r²SCAN+rVV10 predicts that the reaction MoCp2H2 → MoH(C5H5)2* + H* (MoCp2H2 = bis(cyclopentadienyl)dihydridomolybdenum) at a full inhibitor layer of butanethiol (bound by BuSH → C4H9S* + ½ H2; 5.9 per nm²), less one molecule per cell, on clean molybdenum (110) surface (1.54 nm² cell) (remark: not checked against measurements; the inhibitors move aside, over an unknown barrier) has a reaction energy with the products still adsorbed, referenced to the separated reactants of -0.22 eV.
rev-vdW-DF2 predicts that the reaction CH3CH2C(O)CHCHCHCH* → CH3CHC(O)CHCHCHCH* + H* on Ni(111) (remark: not checked against measurements; close to its periodic image, so may depend on the cell's size) has a ΔEr (each adsorbed species calculated separately) of -0.18 eV.
r²SCAN+rVV10 predicts that the reaction HfCpCl3 → Hf(C5H5)Cl2* + Cl* (HfCpCl3 = trichloro(cyclopentadienyl)hafnium) at a full inhibitor layer of aniline (bound by aniline → C6H6N* + ½ H2; 2.0 per nm²) on clean tungsten (110) surface (1.48 nm² cell) (remark: not checked against measurements) has a reaction energy with the products still adsorbed, referenced to the separated reactants of -1.18 eV.
HSE06-D3(BJ)//r²SCAN+rVV10 gives the reaction [C2H5O]* + MoO2Cl2 → Cl* + [C2H5O]MoO2Cl at a full inhibitor layer of ethanol (bound by EtOH + OH* → C2H5O* + H2O; 3.4 per nm²) on amorphous SiO₂ with 4.1×10¹⁴ OH/cm² (1.45 nm² cell) (remark: not checked against measurements; one patch of a glass that a learned potential made; the slab has a lower form) a reaction energy with the products still adsorbed, referenced to the separated reactants of -0.01 eV and a ΔEr for non-interacting reactants going to non-interacting products of 0.42 eV.
rev-vdW-DF2 gives NHCHCHN* → NCHCHN* + H* on Al/Ni-terminated NiAl(110) (remark: not checked against measurements) a ΔEr (each adsorbed species calculated separately) of -0.09 eV.
r²SCAN+rVV10//rev-vdW-DF2 predicts that the surface reaction cyclo[CH(O)CH₂CH₂CHCHCH₂CH₂CH](ads) → cod(ads) + O(ads) on Rh(111) (cod: 1,5-cyclooctadiene) (remark: not checked against measurements; the slab's lower magnetic state isn't used) has a ΔEr (each adsorbed species calculated separately) of -0.66 eV.
optB88-vdW//rev-vdW-DF2 gives the reaction NH3* + O* → NH2* + OH* on Ru(0001) (remark: not checked against measurements) a ΔEr (each adsorbed species calculated separately) of 0.58 eV.
HSE06-D3(BJ)//r²SCAN+rVV10 gives the ligand transfer F* + AlCl(CH3)2 → CH3* + AlFCl(CH3), which hands CH3 to the added Al atom (originally bonded to 5 F; already with 2 CH3 in place of as many F) on α-AlF₃(01-12) with one extra AlF₃ formula unit (1.92 nm² cell) (remark: not checked against measurements; other bonds change too) an energy change of reaction, separated reactants to products after desorption of 0.15 eV, a ΔE from separated reactants to adsorbed products, prior to desorption of -1.69 eV and a desorption energy (E_des) of the gas-phase product of 1.84 eV.
r²SCAN+rVV10 predicts that the etch step HBr(g) → Br (on 2 Ru) + H (on 2 Ru) (HBr breaking its H-Br bond) on pristine RuAl(110) surface (1.00 nm² cell) (remark: not checked against measurements; a state may be no true minimum; its electronic state is in doubt; r2SCAN+rVV10's magnetism here may be an artefact) has a ΔE_rxn (separated reactants → product) of -2.66 eV.
r²SCAN+rVV10 predicts that the reaction HfI4 → HfI4* (between the inhibitors) at a full inhibitor layer of (dimethylamino)trimethylsilane (bound by SiMe3(NMe2) + H* → SiC3H9* + C2H7N; 2.5 per nm²), less one molecule per cell, on amorphous HfO₂ with 6.7×10¹⁴ OH/cm² (1.19 nm² cell) (remark: not checked against measurements; one patch of a glass that a learned potential made) has a reaction energy with the products still adsorbed, referenced to the separated reactants of -2.06 eV.
rev-vdW-DF2 predicts that the reaction Ti(CH3CH(CH3)O)3(CH3C(CH3)O)* → Ti(CH3CH(CH3)O)3* + CH3C(CH3)O* on Si-terminated C54-TiSi2(111) (remark: this method puts whole depositions too far uphill) has a ΔEr (each adsorbed species calculated separately) of -0.27 eV.
rev-vdW-DF2 predicts that CH₂CCH* → CHCCH* + H* on Co/Si-terminated CoSi₂(110) (remark: not checked against measurements) has a ΔEr (each adsorbed species calculated separately) of 0.65 eV.
RPBE//r²SCAN+rVV10 predicts that the etch step (*Si)3SiBr + HF(g) → (*Si)2SiBrF + *SiH (HF breaking the Si-Si back bond) on H-terminated Si(111) (one H per surface Si atom) (1.15 nm² cell) (remark: not checked against measurements; other bonds change too) has a ΔE (separated reactants → product) of 0.35 eV.
optB88-vdW//rev-vdW-DF2 predicts that the elementary step Al(C₂H₅)₃F* → Al(C₂H₅)₂F* + C₂H₅* on Al-terminated γ-phase TiAl(110) (remark: this method puts whole depositions too far uphill) has a ΔEr (each adsorbed species calculated separately) of -0.19 eV.
rev-vdW-DF2 predicts that the reaction Al(C2H5)Cl* → AlCl* + C2H5* on Al/Co-terminated CoAl(110) (remark: this method puts whole depositions too far uphill) has a ΔEr (each adsorbed species calculated separately) of -0.18 eV.
rev-vdW-DF2 predicts that splitting of chemisorbed SiI₂ into adsorbed SiI and an iodine adatom on Si-terminated MoSi₂(112) with the tetragonal structure (remark: not checked against measurements; a pose with a barely broken bond is lower; the surface itself rearranges) has a ΔEr (each adsorbed species calculated separately) of -0.32 eV.
optB88-vdW//rev-vdW-DF2 gives the dissociation of SiBrCl₂* into SiBrCl* and Cl* on the Si-terminated TiSi(210) surface (lattice parameters b < c < a) (remark: not checked against measurements) a ΔEr (each adsorbed species calculated separately) of -0.16 eV.
optB88-vdW//rev-vdW-DF2 predicts that Ir(acac)2(ad) + O(ad) → Ir(CH₃C(O)CC(CH₃)O)(acac)(ad) + OH(ad) on the (211) face of iridium (acac: acetylacetonate) (remark: this method puts whole depositions too far uphill) has a ΔEr (each adsorbed species calculated separately) of -0.29 eV.
optB88-vdW//rev-vdW-DF2 gives the H-loss step SiH₃CH₃* → SiH₂CH₃* + H* on the ScSi(010) slab (Sc/Si-terminated, bulk cell edges c < a < b) (remark: not checked against measurements; the program warned about an electronic state) a ΔEr (each adsorbed species calculated separately) of -0.23 eV.
optB88-vdW//r²SCAN+rVV10 gives the reaction N-H* + HfCl4 → N-HfCl3* + HCl at a full inhibitor layer of butyltrihydroxysilane (bound by Si(nBu)(OH)3 + NH2* → SiC4H11O3* + NH3; 3.4 per nm²), less one molecule per cell, on NH₂/NH-terminated amorphous Si₃N₄ (4.3 NH₂/nm², 4.3 NH/nm²) (1.16 nm² cell) (remark: not checked against measurements; its edge-sharing tetrahedra may be unusually reactive; one patch of a glass that a learned potential made; the reference layer relaxed to a lower form; the separated products may be too high; the slab has a lower form) a ΔEr for non-interacting reactants going to non-interacting products of 0.60 eV.
rev-vdW-DF2//r²SCAN+rVV10 gives the reaction HfCl4 → HfCl3* + Cl* on clean copper (110) surface (1.08 nm² cell) (remark: not checked against measurements) a ΔEr for forming the adsorbed products from the non-interacting reactants, with the surface annealed of -1.36 eV.
RPBE//rev-vdW-DF2 gives splitting of chemisorbed MoO₂Cl into adsorbed MoOCl and an oxygen adatom on Si-terminated Mo₅Si₃(110) (remark: this method puts whole depositions too far uphill) a ΔEr (each adsorbed species calculated separately) of -0.32 eV.
rev-vdW-DF2 gives splitting of chemisorbed TaI₄ into adsorbed TaI₃ and an iodine adatom on Si-terminated TaSi₂(10-12) (remark: this method puts whole depositions too far uphill; the surface itself rearranges) a ΔEr (each adsorbed species calculated separately) of -0.52 eV.
rev-vdW-DF2 predicts that COH* -> CO* + H* on RhSi(011) with the MnP structure, Si-terminated, in the b < a < c setting (remark: not checked against measurements) has a ΔEr (each adsorbed species calculated separately) of -1.38 eV.
r²SCAN+rVV10//rev-vdW-DF2 predicts that splitting of chemisorbed Al(CH₃)ClI into adsorbed Al(CH₃)I and a chlorine adatom on Al-terminated Al₃Ta(110) (remark: this method puts whole depositions too far uphill) has a ΔEr (each adsorbed species calculated separately) of 0.49 eV.
r²SCAN+rVV10//rev-vdW-DF2 predicts that the transformation of surface-bound Hf(NH)I₂ into surface-bound Hf(HI)NI on the hafnium/nitrogen-terminated (100) face of HfN (remark: this method puts whole depositions too far uphill; the program warned about an electronic state) has a ΔEr (each adsorbed species calculated separately) of 2.94 eV.
rev-vdW-DF2 gives the reaction TiCpCl3* + AlI2* → TiCpCl2* + AlClI2* on Al-terminated Al3Ti(110) (remark: this method puts whole depositions too far uphill) a ΔEr (each adsorbed species calculated separately) of -0.98 eV.
optB88-vdW//r²SCAN+rVV10 gives the reaction triazole → C2H3N3* (with its ring open; triazole = 1,2,4-triazole) on pristine TiN(100) (1.16 nm² cell) (remark: not checked against measurements) a reaction energy with the products still adsorbed, referenced to the separated reactants of -1.96 eV.
RPBE//rev-vdW-DF2 gives the reaction C2H2* → 2 CH* on Ni/Si-terminated NiSi(010) (axes b < a < c) (remark: not checked against measurements) a ΔEr (each adsorbed species calculated separately) of 0.07 eV.